DFT results

- the aqueous cleavage of the Si-Si bond of SiH(SiH3)2-SiH3 (a cluster model of silicon) by water (helped by HF), 3 further explicit waters, etchant at 1 mol/L, direct path with no adduct: ωB97M-V/SMD//B3LYP-D4 (remark: this method missed its lab check) ΔG‡(25 °C, largest rise from reactants or any earlier minimum) 153.6 kJ mol⁻¹, log10(k_Eyring/s⁻¹) per bond at 25 °C with 1 mol/L etchant -14.1, log k_2 (Eyring, per bond, k_2 in M⁻¹ s⁻¹, 25 °C, infinite dilution) -14.1